Computed values

compound	symmetry	case	theory	remark	result
AgIn4	I4/mmm	-	r²SCAN	doubtful	N(E) within ~0.2 eV of EF 0.359 states/eV per atom
ZrTaSi (100) surface	P4/nmm	7.6 Å slab	r²SCAN	-	N(E) within ~0.2 eV of EF 0.899 states/eV per atom
Ir3PtGa4	P4/mmm	-	r2SCAN+SOC	-	N(E) within ~0.2 eV of EF 0.214 states/eV per atom
Pd2Ni (100) surface	C2/m	9.8 Å slab	HSE	-	N(E) within ~0.2 eV of EF 0.313 states/eV per atom; DOS spin polarization near EF -31.74 %; largest atomic spin magnetic moment 1.494 μ_B
AgZnTe2	-	(110)-oriented film, ~9 Å thick	r²SCAN	-	N(E) within ~0.2 eV of EF 0.597 states/eV per atom
Ti3GeC	Cmcm	-	HSE	-	N(E) within ~0.2 eV of EF 0.467 states/eV per atom
V4C2PS	P-6m2	(11-20) surface, 4.6 Å film	GGA-PBEsol	-	N(E) within ~0.2 eV of EF 0.711 states/eV per atom
Ca5Ag4Zn	P4/mmm	(101) surface, 10.7 Å film	HSEsol	-	N(E) within ~0.2 eV of EF 0.524 states/eV per atom
zirconium boride	-	(10-11)-oriented film, ~13 Å thick, outermost Zr replaced by Ti	GGA-PBEsol	-	N(E) within ~0.2 eV of EF 0.247 states/eV per atom
Au2In	I4/mcm	(101) surface, 6.8 Å film	HSE12s	-	N(E) within ~0.2 eV of EF 0.262 states/eV per atom
IrCo2	P-6m2	-	GGA-PBEsol	not the ground state	N(E) within ~0.2 eV of EF 1.316 states/eV per atom; DOS spin polarization near EF 4.92 %; arithmetic mean of the Voigt and Reuss shear moduli 136.1 GPa; VRH Young's modulus 347.8 GPa; single-crystal elastic constant C11 499.4 GPa; single-crystal elastic constant C12 196.9 GPa
Hf2CuIn	I4/mmm	(100) surface, 6.6 Å film	r²SCAN	-	N(E) within ~0.2 eV of EF 1.089 states/eV per atom
SrAg2In5	-	(010)-oriented film, with a thickness of about 12 Å, orientation given in the ordered crystal's own axes	HSE	-	N(E) within ~0.2 eV of EF 0.325 states/eV per atom
Y5RhAu4	P4/mmm	(101) surface, 10.3 Å film	SOGGA	doubtful	N(E) within ~0.2 eV of EF 0.753 states/eV per atom
D024 TiPt3	P63/mmc	(0001) surface, 15.7 Å film	HSE	-	N(E) within ~0.2 eV of EF 0.374 states/eV per atom
Ca2Ir2InSn3	Cm	-	r²SCAN	-	N(E) within ~0.2 eV of EF 0.368 states/eV per atom